First-principles data

| compound | case | functional | remark | ⟨τph-def⁻¹⟩ at 2 THz (IFC perturbation only) [ns⁻¹] | ⟨τph-def⁻¹⟩ at 3 THz (IFC perturbation only) [ns⁻¹] | ⟨τph-def⁻¹⟩ at 4 THz (IFC perturbation only) [ns⁻¹] | ⟨τph-def⁻¹⟩ at 6 THz (IFC perturbation only) [ns⁻¹] | ⟨τph-def⁻¹⟩ at 8 THz (IFC perturbation only) [ns⁻¹] | ⟨τph-def⁻¹⟩ at 12 THz (IFC perturbation only) [ns⁻¹] |
|---|---|---|---|---|---|---|---|---|---|
| 4H-SiC | point defect Ni_{C}, 4H, C k site, +2 charge state, off-center Ni, resembling a vacancy–interstitial pair, free-carrier scattering neglected, defect concentration 1×10²⁰ cm⁻³ | r²SCAN + T-matrix and Boltzmann transport | this method missed its lab check on dopants that give free carriers; the defect's scattering is probably a little low | 0.75 | 7.1 | 100 | 71 | 140 | 140 |